First-principles data

c-BP, hydrogen-on-phosphorus substitution (HP) by r2SCAN with HSE06 band edges (remark: a charge may not be stable) => (+/2+) charge transition level above the VBM 0.02 eV, (+/2+) charge transition level below the CBM 1.94 eV
gas-phase reaction SnMe3(NHEt) → SnHMe3 + HN=CHMe by ωB97M-V//PBE0-D3(BJ) (remark: not checked against measurements) => heat of reaction at 298 K (ΔH, negative if exothermic) 84.5 kJ mol⁻¹, reaction Gibbs free energy at 298 K and 1 bar 39 kJ mol⁻¹, reaction Gibbs free energy at 500 K and 1 bar 6 kJ mol⁻¹, reaction Gibbs free energy at 700 K and 1 bar -27 kJ mol⁻¹
reaction [TeCl₄(H₂O)₂] + Cl⁻ ⇌ [TeCl₅]⁻ + 2 H₂O in aqueous solution by ωB97M-V/SMD//B3LYP-D4 with no outer waters (remark: this method missed its lab check; the method's mean absolute error on like measurements is 8.1 log units) => common logarithm of the equilibrium binding constant at 25 °C 11.6, ΔrG° at 25 °C -66.0 kJ mol⁻¹
In₂O₃(s) in Ia-3, etch reaction 1/2 In2O3(s) + 3 HCl(g) + TMEDA(g) → InCl3(TMEDA)(g) + 1.5 H2O(g) (TMEDA = tetramethylethylenediamine) by RPBE//r2SCAN+rVV10 (remark: only r2SCAN+rVV10 has a lab check's verdict; the last uptake includes an O atom's return to its site) => overall reaction energy, normalised to the number of atoms removed -2.17 eV
bare Cu(111) surface, MoCl5 adsorbed on a full inhibitor layer of butanethiol (bound by BuSH → C4H9S* + ½ H2; 6.1 per nm²), slab cell with a surface area of 1.48 nm² by transition-state theory on optB88-vdW//r2SCAN+rVV10 (remark: not checked against measurements; the adsorbed precursor is ionized, so this holds only at about one per cell; with estimated vibrations) => Arrhenius activation energy for molecular desorption (400 °C) 1.11 eV, log10 of the molecular desorption rate constant in s⁻¹ at 250 °C 6.1, log10 of the molecular desorption rate constant in s⁻¹ at 400 °C 8.5, log10 of the molecular desorption rate constant in s⁻¹ at 550 °C 10.0
H interstitial in amorphous In-Ga-Zn-O (In:Ga:Zn = 3:2:1) by r2SCAN meta-GGA (remark: a learned potential made the glass; not checked against measurements; leaves out levels buried in the valence band; some of its traps are shallow in r2SCAN, and may ionise in a larger cell) => standard deviation over sites of the filled Kohn-Sham defect level (charge -1, as a hydroxyl beside two trapped electrons) 0.27 eV
aqueous cleavage of the Si-Si bond of Si(SiH3)(CH3)(OH)-SiH3 (a cluster model of silicon with carbon) by HF2⁻, 3 added explicit waters, c(etchant) = 1 mol/L, along the associative path by LC-ωPBE-D3(BJ)/SMD//B3LYP-D4 (remark: this method missed its lab check) => Gibbs free energy of association of the separated reactants into the reactant complex at 25 °C 22.4 kJ mol⁻¹, free energy of the Si–F bond-forming transition state TS1 relative to the isolated reactants at 25 °C 67.4 kJ mol⁻¹, Gibbs free energy at 25 °C of adduct intermediate Int1 referenced to the infinitely separated reactants 53.6 kJ mol⁻¹, Gibbs free energy of TS2 (Si–Si bond cleavage) relative to the separated reactants at 25 °C 87.0 kJ mol⁻¹, Gibbs free energy of the second intermediate (bond cleaved, new group on the central atom) relative to the separated reactants at 25 °C 69.0 kJ mol⁻¹, TS3 Gibbs energy vs. free reactants (3 H transfers, 25 °C) 71.6 kJ mol⁻¹
amorphous HfO₂ surface with OH at an areal density of 6.7 nm⁻², I atom (bonded to Hf of the surface; accepting an H bond from O) of reacted HI (split into I (on Hf) and H (on O)), at a coverage of 0.84/nm² by HSE06 ΔSCF on r2SCAN+rVV10 geometries (remark: its lab check passed, but had no case like this; one small patch, and a learned potential made the glass; other products may be lower) => BE(I 3d5/2) relative to E_vac of the surface prior to adsorption (single-line experimental calibration) 622.90 eV
(2×1) phase of H-covered Si(001), reaction Si3H8(g) + H* → Si2H5* + SiH4(g) (exchange with a surface group; the molecule's Si atom gives one of its own H atoms to the leaving group, and takes the surface's) at a surface Si atom, lateral cell area of 2.36 nm² by ωB97M-V//r2SCAN+rVV10 with a CCSD(T) cluster correction (remark: not checked against measurements) => reactant adsorption energy (negative if bound) -0.59 eV, ΔE_rxn from the separated reactants to the separated products -0.48 eV, pre-desorption reaction energy, from separated reactants to adsorbed products -0.69 eV, E_des (product) 0.22 eV
Ni in Fm3̄m, No. 225, Ag impurity on the (111) surface, 12.0 Å terraces separated by type-A steps on unreconstructed (557), with one Ag atom adsorbed in a threefold hcp terrace hollow for every 7.3 Å of step by DFT (PBEsol) (remark: not checked against measurements; on a coarse k-mesh) => energy relative to the most stable adatom site on the terrace 0.01 eV
wurtzite-type GaN with ytterbium substituted on 4.17% of the cation sites, fully relaxed, single Ga₄₆Yb₂N₄₈ SQS by HSE06 hybrid DFT (remark: not checked against measurements) => kt^2 2.2 %
HfZrO₄ in P1̄, No. 2, germanium-on-zirconium substitution (GeZr), ordered alloy by DD-RSH-CAM => nearest-neighbour distance dNN of Ge (neighbour: O), charge +2 1.83 angstrom, off-center distance of the Ge dopant, charge state +2 0.46 angstrom, nearest-neighbour distance dNN of Ge (neighbour: O), charge 0 1.85 angstrom, off-center distance of the Ge dopant, charge state 0 0.19 angstrom, nearest-neighbour distance dNN of Ge (neighbour: O), charge -2 1.92 angstrom, off-center distance of the Ge dopant, charge state -2 0.33 angstrom
self-trapped holes (a peroxide at charge +2) in amorphous In-Ga oxide (In:Ga = 1:2), on atoms within a few Å of an O site at the top of the valence band, originally bonded to Ga at 1.84 Å, Ga at 1.88 Å, Ga at 1.96 Å by DD-PBE0 (remark: a learned potential made the glass; not checked against measurements, and a related check on crystals missed; one site in one model) => (0/2+) charge transition level below the CBM 2.42 eV, (0/2+) charge transition level above the VBM 1.66 eV
clean surface of InGaZnO₄ in the amorphous phase, surface O atom (bonded to 3 Zn, and to N of the adsorbate; 1.7 Å below the adsorbate-free surface's top heavy atom) beside reacted NF3 (split into NO (with O from the slab, on O), F (on In and Zn) and 2 × F (on Ga)), at a coverage of 0.86/nm² by PBEsol ΔSCF on r2SCAN+rVV10 geometries (remark: its lab check passed, but had no case like this; one small patch, and a learned potential made the glass; other products may be lower; less sure, as electrons probably drifted into a level that the hole pulls down) => BE(O 1s) relative to E_vac of the surface prior to adsorption (single-line experimental calibration) 537.73 eV, O 1s CLS relative to the substrate component 1.65 eV
Ga₂O₃ in the amorphous state, O atom (neighbours Ga at 1.79 Å (which has 4 O), Ga at 1.79 Å (4 O)), defect-free quenched configuration #2, spectral broadening 1 eV, measured ZnO peak used as the energy calibration standard by r2SCAN with a full core hole (remark: such values missed their lab check; a learned potential made the glass) => O K-edge onset energy (σ = 0.25 Mb) 531.96 eV, centre of gravity of the oxygen K-edge X-ray absorption spectrum over 528–548 eV 538.87 eV, position of the 1st of 3 absorption peaks at the O K edge 534.0 eV, O K-edge photoabsorption peak location (no. 2 of 3) 539.0 eV, energy of the 3rd of 3 absorption maxima at the oxygen K edge 543.3 eV
hfac* → CF₃C(O)CC(CF₃)O* + H* on the Rh(211) surface, hfac: hexafluoroacetylacetonate by RPBE//rev-vdW-DF2 (remark: not checked against measurements) => ΔrE for separately adsorbed species 0.56 eV
gas-phase reaction Co(iPr-amd)2 + HF → CoF(iPr-amd) + HiPr-amd, iPr-amd: N,N'-diisopropylacetamidinato by transition-state theory on ωB97M(2)//PBE0-D3(BJ) (remark: not checked against measurements; the saddle lies below the separated products; the reactants first form a complex; the barrier from the reactants' complex may be much higher) => log10 of the pseudo-first-order rate coefficient (s⁻¹) at 200 °C under 100 Pa of the co-reactant 5.8, log10 of the pseudo-first-order rate coefficient (s⁻¹) at 300 °C under 100 Pa of the co-reactant 5.1, log10 of the pseudo-first-order rate coefficient (s⁻¹) at 400 °C under 100 Pa of the co-reactant 4.6
MoSSe monolayer stacked on a WSe₂ monolayer in the AbA CaC configuration with its S-Mo-Se planes running upward, stacking listed bottom to top, anions in uppercase, layers strained to a common in-plane lattice constant by HSE06-D3(BJ) on r2SCAN+rVV10 geometries (remark: not checked against measurements; sensitive to the layer spacing, which this method didn't relax) => energy relative to AbA BcB stacking 11.81 meV per unit cell
ZrC in Fm-3m, cleavage on the (211) plane, a cut that shares one atomic plane's atoms between the two sides, with C outermost on one side and Zr on the other by r2SCAN meta-GGA (remark: r2SCAN probably overstates the clean faces' magnetism; this cut was chosen for its relaxed work, and a flat one may break fewer bonds) => rigid decohesion energy at an opening of 1.05 Å 4.433 J/m^2, rigid decohesion energy at an opening of 1.4 Å 5.928 J/m^2, rigid decohesion energy at an opening of 1.9 Å 7.477 J/m^2, rigid decohesion energy at an opening of 2.6 Å 8.345 J/m^2, rigid decohesion energy at an opening of 3.6 Å 8.752 J/m^2, unrelaxed cleavage energy at full separation 8.985 J/m^2
a shorted capacitor of polar (Pca21) Hf0.5Zr0.5O2 (111) between Al(111) electrodes, 6 cation planes thick, ordered alloy, fcc Al strained to fit the film, abrupt single-domain model, polarization counted from cubic fluorite by PBEsol on r2SCAN+rVV10 geometries (remark: the same calculation in HSE06 missed its lab check) => n-type SBH (polarization away from the interface) 0.80 eV, electron SBH at the interface on the head side of the polarization vector 0.88 eV, Φp (P pointing away from the interface) 3.22 eV, p-type SBH (polarization into the interface) 3.14 eV
aqueous cleavage of the Si-O bond of Si(OH)2-O in the ring Si(OH)2O(SiH2O)4 (a cluster model of SiO2) by water, +3 explicit H2O, pure H2O, associative by ωB97M-V/C-PCM//B3LYP-D4 (remark: this method missed its lab check) => Gibbs free energy of association of the separated reactants into the reactant complex at 25 °C 8.7 kJ mol⁻¹, free energy of the Si–O bond-forming transition state TS1 relative to the isolated reactants at 25 °C 55.1 kJ mol⁻¹, Gibbs free energy at 25 °C of adduct intermediate Int1 referenced to the infinitely separated reactants 52.6 kJ mol⁻¹, Gibbs free energy of the second intermediate (adduct) relative to the separated reactants at 25 °C 90.3 kJ mol⁻¹, ΔG(INT3, adduct) vs. separated reactants at 25 °C 77.1 kJ mol⁻¹, G(product complex) − G(separated reactants) at 25 °C 26.4 kJ mol⁻¹
aqueous-phase scission of the silicon–germanium bond in SiF₃-GeH₃ (a molecular model for SiGe) by the HF₂⁻ ion, 3 added explicit waters, c(etchant) = 1 mol/L, along the associative path by r2SCAN-D4/SMD//B3LYP-D4 (remark: this method missed its lab check) => Gibbs free energy of association of the separated reactants into the reactant complex at 25 °C 19.2 kJ mol⁻¹, free energy of the Si–F bond-forming transition state TS1 relative to the isolated reactants at 25 °C 21.7 kJ mol⁻¹, Gibbs free energy at 25 °C of adduct intermediate Int1 referenced to the infinitely separated reactants -17.4 kJ mol⁻¹, free energy of the second transition state (Si–F bond formation and hydrogen transfer) with respect to the isolated reactants at 25 °C -3.5 kJ mol⁻¹, Gibbs free energy of the second intermediate (adduct) relative to the separated reactants at 25 °C -20.8 kJ mol⁻¹, G_rel of the 3rd TS (Si-Ge bond-breaking step, T = 25 °C, zero at isolated reactants) 15.0 kJ mol⁻¹
CCH₂CHC* + O* -> CCHCHC* + OH* on Ir (111) by RPBE//rev-vdW-DF2 (remark: not checked against measurements) => ΔrE for separately adsorbed species 0.18 eV
gaseous RhCl(NH2), name: amidochlororhodium by ωB97M-V//ωB97X-D3(BJ) (remark: a ground state's spin is unsure) => ground-state 2S + 1 value 2
As-doped Si₃Ge (P-4m2, 3.12% of Ge sites substituted, 3.8×10²⁰ cm⁻³), chemically ordered alloy, periodic neutral impurities, r2SCAN lattice of the undoped host, spin-orbit coupling neglected by HSE06 on r2SCAN geometries (remark: not checked against measurements) => band velocity renormalization v/v_undoped at the Fermi surface (corrected for Brillouin-zone folding) 1.02, unfolded spectral weight at the Fermi level 90 %, As character of the band at the Fermi surface 5.2 %, wavefunction weight of the undoped band on the replaced atom at kF 1.3 %
polar o-HfO₂ with 6.25% of the cations replaced by Al and 1.56% of the O sites left vacant as compensation, lattice-matched to the polar phase's (001) plane under -2% biaxial strain, own minimum-energy orientation, cation disorder from a single Hf₃₀Al₂O₆₃ SQS by DFT-LDA (remark: not checked against measurements) => ΔE vs. polar Pca21 film -20.7 meV per formula unit
amorphous 5:1:6 indium-gallium-zinc oxide, Zn atom (neighbours O at 1.92, 1.94, 1.97 and 2.03 Å; nearest metal Zn at 2.89 Å; 2.39 Å from the defect) at interstitial H (charge +1; as a hydroxyl; nearest metals Zn at 2.4 Å, Zn at 2.6 Å, In at 2.7 Å, In at 2.9 Å and Zn at 3.0 Å) by HSE06 on r2SCAN geometries (remark: such values missed their lab check; a learned potential made the glass) => ⁶⁷Zn quadrupole coupling constant (C_Q) 13.6 MHz, EFG tensor asymmetry 0.76
isolated Cu atom adsorbed on the basal plane of single-layer 1T-PtSe₂ by r2SCAN+rVV10 (remark: this method missed its lab check on barriers; may depend on the cell and k-mesh) => Ed (hopping, easiest direction) 0.191 eV
a shorted capacitor of polar (Pca21) Hf0.5Zr0.5O2 (001) between W(001) electrodes, 8 cation planes thick, ordered alloy, bcc W strained to fit the film, abrupt single-domain model, polarization counted from cubic fluorite by LDA on r2SCAN+rVV10 geometries (remark: the same calculation in HSE06 missed its lab check; the electrode is strained by up to 5.2%) => n-type SBH (polarization away from the interface) 1.13 eV, electron SBH at the interface on the head side of the polarization vector 1.31 eV, Φp (P pointing away from the interface) 2.86 eV, p-type SBH (polarization into the interface) 2.67 eV
reaction W(CO)₅(N₂)(g) → W(CO)₅(g) + N₂(g) by ωB97M-V//ωB97X-D3(BJ) (remark: not checked against measurements) => ΔE_diss(0 K) 0.96 eV
gas-phase reaction Mo(cod)(CO)4 → Mo(cod)(CO)3 + CO, cod: 1,5-cyclooctadiene by CCSD(T)//PBE0-D3(BJ) => enthalpy of bond dissociation at 298 K 150.9 kJ mol⁻¹
gaseous CuCl(C2H4)⁺, doublet, cation of: chloro(ethylene)copper by ωB97X-D3(BJ) => ZPE 1.486 eV, smallest harmonic wavenumber 35 cm^-1, maximum harmonic wavenumber ν̃_max 3245 cm^-1